| crystal | symmetry | system | functional | remark | largest local magnetic moment (spin contribution) [μB] |
|---|---|---|---|---|---|
| cubic Rb2CaNiF6 | Fm-3m | - | LDA | - | 1.669 |
| CoAgCu | C2/m | - | HSE06 | doubtful: the cells may be in different spin or electronic states, so their differences needn't come from the stated change | 2.143 |
| BaLa2S4 | I-42d | K substituting for Ba, 1 in 4 | r²SCAN+rVV10 | - | 0.078 |
| BaEu2NiO5 | Immm | (100) surface, 3.8 Å film | HSE06 | - | 5.992 |